Formula, Symmetry, Functional, Result
tetragonal ScBa2O3F, "P4/nmm, tetragonal", r2SCAN, elastic stiffness C11 163 GPa; elastic stiffness C12 66.1 GPa; elastic stiffness C13 59.8 GPa; elastic stiffness C33 134 GPa; elastic stiffness C44 32.6 GPa; elastic stiffness C66 66.7 GPa
tetragonal Ga6NbHf, "P4/mmm, tetragonal", r2SCAN, elastic stiffness C11 239 GPa; elastic stiffness C12 99.7 GPa; elastic stiffness C13 52.2 GPa; elastic stiffness C33 242 GPa; elastic stiffness C44 90.2 GPa; elastic stiffness C66 131 GPa
monoclinic lithium titanium pyrophosphate, "P21, monoclinic", r2SCAN+U, elastic stiffness C46 -14.7 GPa
orthorhombic SnPd5, "Cmme, orthorhombic", r2SCAN, elastic stiffness C44 78.1 GPa; elastic stiffness C55 30.7 GPa; elastic stiffness C66 78.2 GPa
monoclinic VAs3O9, "Cc, monoclinic", r2SCAN+U, elastic stiffness C44 35.9 GPa; elastic stiffness C55 36.0 GPa; elastic stiffness C66 44.7 GPa; elastic stiffness C15 -13.4 GPa; elastic stiffness C25 -2.6 GPa; elastic stiffness C35 -0.4 GPa
Li3BS3, Pnma, r2SCAN, elastic stiffness C44 16.8 GPa; elastic stiffness C55 11.9 GPa; elastic stiffness C66 8.2 GPa
monoclinic Sc6PSe2S3, "C2/m, monoclinic", r2SCAN, elastic stiffness C11 162 GPa; elastic stiffness C12 51.6 GPa; elastic stiffness C13 65.6 GPa; elastic stiffness C22 161 GPa; elastic stiffness C23 68.6 GPa; elastic stiffness C33 155 GPa
rhombohedral GaRh3La2, "R-3m, rhombohedral", r2SCAN, elastic stiffness C11 186 GPa; elastic stiffness C12 59.1 GPa; elastic stiffness C13 96.0 GPa; elastic stiffness C33 233 GPa; elastic stiffness C44 23.9 GPa; elastic stiffness C14 5.4 GPa